{"formula": "surface of amorphous HfO2, initially bare, where 7.5 O per nm² are each replaced by 2 Cl", "case": "recoil ejection of HfCl4 from the surface, outward normal recoil on the HfCl4 moiety as a whole, bridging ligands shared with neighbours included, surface coordination 2 Hf-Cl/1 Cl-Hf, Hf 1.39 Å down from the highest atom, 1.19 nm² surface cell, 0 K", "xc": "HSE06 on r2SCAN geometries", "remark": "not checked against measurements; a learned potential made the glass", "energy cost of removing a neutral HfCl4 group with both fragment and surface held rigid [eV]": 3.59}
{"formula": "initially bare Si(100), with buckled dimers (p(2×2)), then modified (added Cl: 10.2 per nm²)", "case": "recoil ejection of Cl from the surface, kick along the outward normal to the Cl atom, which has 1 Cl-Si bond to the surface and is outermost, 1.18 nm² cell at 0 K", "xc": "PBEsol on r2SCAN geometries", "remark": "the same calculation in r2SCAN missed its lab check on differences between elements' cohesive energies", "unrelaxed removal energy of neutral Cl (all atoms fixed) [eV]": 4.58}